First-principles data

With MS2, we obtain for Ir4CoAl5 (space group P4/mmm, tetragonal) (biaxial ε_∥ = +2.4%, (001) plane) a magnetization M of 0.06 Bohr magnetons per atom.
Calculations on Eu3Ir4Zn7 (space group Immm) with PBE+U yield a magnetization M of 1.52 Bohr magnetons per atom.